First-principles data

formula; symmetry; theory; single-crystal elastic constant C44 [GPa]; Poisson's ratio νH in the Hill approximation; polycrystalline P-wave velocity [km s⁻¹]; vt (polycrystal) [km s⁻¹]; Debye temperature ΘD from the average sound velocity [K]
MgSn3S4; R-3m, no. 166; SevenNet-l3i5 (machine-learned potential); 34.13; 0.327; 4.342; 2.203; 258.0